a regular Ge-Ge bond near the interface of nitrided GeO2 on Ge(001), 1.1 Å into the Ge from interface 2, total charge 0, reaction: among the atoms of Ge-Ge + HF, a step that breaks Ge-Ge and F-H and forms Ge-H, Ge-H and Ge-F by RPBE + transition-state theory with a kT/h prefactor (remark: one path at one site in one model; a more direct path may be much lower; not checked against measurements) -> lg(k_f/s⁻¹), ZPE-corrected, at 125 °C -6.3, lg(k_f/s⁻¹), ZPE-corrected, at 400 °C 1.8, log10(k_reverse [s⁻¹]) at 125 °C, incl. ZPE 1.3, log10(k_reverse [s⁻¹]) at 400 °C, incl. ZPE 6.3
non-defect Zn-O bond near the interface of a-InGaZnO4 covered by a-HfO2, 0.4 Å into the amorphous HfO2 from interface 1, total charge 0, reaction: Zn-O + H2O → Zn-OH + H-O by r2SCAN + transition-state theory with a kT/h prefactor (remark: one path at one site in one model; not checked against measurements) -> lg(k_f/s⁻¹), ZPE-corrected, at 125 °C -2.8, lg(k_f/s⁻¹), ZPE-corrected, at 400 °C 3.9, log10(k_reverse [s⁻¹]) at 125 °C, incl. ZPE -4.8, log10(k_reverse [s⁻¹]) at 400 °C, incl. ZPE 2.7
an N dangling bond (backed by three Ga) near the interface of Si3N4 on the polar faces of Al0.25Ga0.75N, 0.9 Å into the Al0.25Ga0.75N from interface 2, the N face, (000-1), of Al0.25Ga0.75N against Si3N4, total charge 0, reaction: N-H + H′2 → N-H′ + HH′ by r2SCAN + transition-state theory with a kT/h prefactor (remark: one path at one site in one model; an end point may not be fully relaxed; more than one step, with one saddle converged; not checked against measurements) -> lg(k_f/s⁻¹), ZPE-corrected, at 125 °C 2.5, lg(k_f/s⁻¹), ZPE-corrected, at 400 °C 7.0
Si dangling bond with mixed Ge/O/Si backbonding near the interface of a HfO2/SiO2 stack on Si0.75Ge0.25(001) pseudomorphic to Si, 0.6 Å into the Si0.75Ge0.25 from interface 1, the upper (001) face of Si0.75Ge0.25 against SiO2, total charge 0, reaction: Si-H + HF → Si-F + H2 by HSE06 + transition-state theory with a kT/h prefactor (remark: one path at one site in one model; more than one step, with one saddle converged; not checked against measurements) -> lg(k_f/s⁻¹), ZPE-corrected, at 125 °C 4.1, lg(k_f/s⁻¹), ZPE-corrected, at 400 °C 7.9, log10(k_reverse [s⁻¹]) at 125 °C, incl. ZPE -17.5, log10(k_reverse [s⁻¹]) at 400 °C, incl. ZPE -4.8
trivalent Si center back-bonded to two Si atoms and one O atom near the Si(001)/HfO2 interface, 0.6 Å into the Si from interface 2, the lower (001) face of Si against HfO2, total charge +1, reaction: Si-H + H in a bond of the channel → bare Si + H2 by r2SCAN + transition-state theory with a kT/h prefactor (remark: one path at one site in one model; the same calculation in HSE06 missed its lab check) -> lg(k_f/s⁻¹), ZPE-corrected, at 125 °C 0.7, lg(k_f/s⁻¹), ZPE-corrected, at 400 °C 5.9, log10(k_reverse [s⁻¹]) at 125 °C, incl. ZPE 4.6, log10(k_reverse [s⁻¹]) at 400 °C, incl. ZPE 8.3
regular Si-O bond near the interface of SiO2 on the polar faces of GaN, 1.3 Å into the amorphous SiO2 from interface 1, the Ga face, (0001), of GaN against SiO2, total charge 0, reaction: among the atoms of Si-O + H2, a step that breaks Ga-O and H-H and forms Ga-H and O-H by HSE06 + transition-state theory with a kT/h prefactor (remark: one path at one site in one model; a more direct path may be much lower; not checked against measurements) -> lg(k_f/s⁻¹), ZPE-corrected, at 125 °C -20.2, lg(k_f/s⁻¹), ZPE-corrected, at 400 °C -6.5, log10(k_reverse [s⁻¹]) at 125 °C, incl. ZPE -16.7, log10(k_reverse [s⁻¹]) at 400 °C, incl. ZPE -4.4
a regular O atom near the interface of amorphous Al2O3 on amorphous InGaZnO4, 1.4 Å into the amorphous Al2O3 from interface 2, total charge +1, reaction: among the atoms of O-H, a step that breaks In-O, In-O, In-O, Zn-O, O-Al, O-H, Al-O and Al-O and forms In-O, In-O, In-O, O-Al, O-Al and O-H by HSE06 + transition-state theory with a kT/h prefactor (remark: one path at one site in one model; a more direct path may be much lower; may include a change elsewhere in the stack; not checked against measurements) -> lg(k_f/s⁻¹), ZPE-corrected, at 125 °C -9.7, lg(k_f/s⁻¹), ZPE-corrected, at 400 °C -0.2
near-interface V_O, monoclinic HfO2(001) on amorphous SiO2, 2.2 Å into the amorphous SiO2 from interface 1, total charge 0, reaction: Si-Si + H2O → Si-OH + H-Si by r2SCAN + transition-state theory with a kT/h prefactor (remark: one path at one site in one model; a route with other bond changes is lower; an end point may not be fully relaxed; may include a change elsewhere in the stack; not checked against measurements) -> lg(k_f/s⁻¹), ZPE-corrected, at 125 °C -4.6, lg(k_f/s⁻¹), ZPE-corrected, at 400 °C 2.8, log10(k_reverse [s⁻¹]) at 125 °C, incl. ZPE -19.3, log10(k_reverse [s⁻¹]) at 400 °C, incl. ZPE -5.9
non-defect In-O bond near the interface of a-InGaZnO4 covered by a-SiO2, 1.8 Å into the amorphous InGaZnO4 from interface 1, total charge 0, reaction: among the atoms of In-O + HF, a step that breaks In-O, In-O, Zn-O, Zn-F, Zn-O and O-H and forms In-O, In-F, Zn-O, Zn-O and O-H by r2SCAN+rVV10 + transition-state theory with a kT/h prefactor (remark: one path at one site in one model; a more direct path may be much lower; may include a change elsewhere in the stack; not checked against measurements) -> lg(k_f/s⁻¹), ZPE-corrected, at 125 °C 0.2, lg(k_f/s⁻¹), ZPE-corrected, at 400 °C 5.6, log10(k_reverse [s⁻¹]) at 125 °C, incl. ZPE -0.2, log10(k_reverse [s⁻¹]) at 400 °C, incl. ZPE 5.4
trivalent Ge center back-bonded to two Ge atoms and one O atom near the Ge(001)/Al2O3 interface, 0.9 Å into the Ge from interface 1, the upper (001) face of Ge against Al2O3, total charge 0, reaction: Ge• + H2 → Ge-H + H by RPBE + transition-state theory with a kT/h prefactor (remark: one path at one site in one model; the released atom ends up bonded, not free; not checked against measurements) -> lg(k_f/s⁻¹), ZPE-corrected, at 125 °C 5.9, lg(k_f/s⁻¹), ZPE-corrected, at 400 °C 9.0
Si2N2O on (001) silicon, Si dangling bond (backed by three Si, a centre of the Pb family) near the interface, 0.8 Å into the Si from interface 1, total charge -1, reaction: Si-H + H in a bond of the channel → bare Si + H2 by HSE06 + transition-state theory with a kT/h prefactor (remark: one path at one site in one model; the bonds that change differ from those named; this method missed its lab check) -> lg(k_f/s⁻¹), ZPE-corrected, at 125 °C 0.4, lg(k_f/s⁻¹), ZPE-corrected, at 400 °C 5.7, log10(k_reverse [s⁻¹]) at 125 °C, incl. ZPE 10.1, log10(k_reverse [s⁻¹]) at 400 °C, incl. ZPE 11.5
an O vacancy near the interface of amorphous HfO2 on amorphous In3GaZn2O8, 0.1 Å into the amorphous HfO2 from interface 1, total charge +1, reaction: H in the O vacancy → the vacancy + H on a nearby anion by r2SCAN + transition-state theory with a kT/h prefactor (remark: one path at one site in one model; not checked against measurements) -> lg(k_f/s⁻¹), ZPE-corrected, at 125 °C -4.0, lg(k_f/s⁻¹), ZPE-corrected, at 400 °C 3.2